{"compound": "C36H12F4N4", "space_group": "P-1, no. 2", "method": "r²SCAN + SOC", "r2SCAN gap with the coupling [eV]": 0.51}
{"compound": "Rb3MoN3", "space_group": "Cmcm", "method": "r²SCAN + SOC", "r2SCAN gap with the coupling [eV]": 1.60}
{"compound": "yttrium tungsten oxide (Y2WO6)", "space_group": "P2/c, no. 13", "method": "r²SCAN + SOC", "r2SCAN gap with the coupling [eV]": 3.71}
{"compound": "KYTe2", "space_group": "R-3m", "method": "r²SCAN + SOC", "r2SCAN gap with the coupling [eV]": 1.34}
{"compound": "LiSbOS", "space_group": "Pca21, no. 29", "method": "r²SCAN + SOC", "r2SCAN gap with the coupling [eV]": 1.62}
{"compound": "BiScTe3", "space_group": "R3m", "method": "r²SCAN + SOC", "r2SCAN gap with the coupling [eV]": 0.00}
{"compound": "Na2HgGeO4", "space_group": "Pmn21, no. 31", "method": "r²SCAN + SOC", "r2SCAN gap with the coupling [eV]": 1.73}
{"compound": "cesium potassium lead chloride (Cs2KPb2Cl7)", "space_group": "I4/mmm, no. 139", "method": "r²SCAN + SOC", "r2SCAN gap with the coupling [eV]": 1.83}
{"compound": "Mg(ClO3)2·2H2O", "space_group": "P21/c", "method": "r²SCAN + SOC", "r2SCAN gap with the coupling [eV]": 5.96}
{"compound": "Na2PbV2O7", "space_group": "R32", "method": "r²SCAN + SOC", "r2SCAN gap with the coupling [eV]": 3.13}
{"compound": "yttrium silver sulfide (YAgS2)", "space_group": "Imma, no. 74", "method": "r²SCAN + SOC", "r2SCAN gap with the coupling [eV]": 1.21}
{"compound": "TlAlGeO4", "space_group": "P31c, no. 159", "method": "r²SCAN + SOC", "r2SCAN gap with the coupling [eV]": 4.19}